Simulation summary

V₄FeIr₅ in P4/mmm, tetragonal was studied in r2SCAN meta-GGA, where its states at Fermi level with spin-orbit coupling equals 0.80 per eV per atom and its cohesive energy with spin-orbit coupling equals 5.99 eV/atom.
Rb2Ag3PaBr12 in R-3m was studied in r²SCAN+rVV10, where its states at Fermi level with spin-orbit coupling equals 0.06 per eV per atom.
VCo₂Pt₈ in C2/m, monoclinic was studied in r2SCAN meta-GGA, where its states at Fermi level with spin-orbit coupling equals 0.91 per eV per atom and its cohesive energy with spin-orbit coupling equals 5.24 eV/atom.
Within r²SCAN+rVV10, Y₆SnSb₂Te₃ in C2/m, monoclinic is found to have a states at Fermi level with spin-orbit coupling of 0.32 per eV per atom.
MgMnAu6 in C2/m was studied in r2SCAN meta-GGA, where its states at Fermi level with spin-orbit coupling equals 0.31 per eV per atom.
Sr₅In₂Bi in I4/mcm, tetragonal was studied in r2SCAN meta-GGA, where its states at Fermi level with spin-orbit coupling equals 0.46 per eV per atom.
Within r2SCAN meta-GGA, BaIn2Sn9 in R-3m is found to have a states at Fermi level with spin-orbit coupling of 0.52 per eV per atom.
Within r2SCAN meta-GGA, Ba₂MgSn₆ in P-3m1, trigonal is found to have a states at Fermi level with spin-orbit coupling of 0.40 per eV per atom.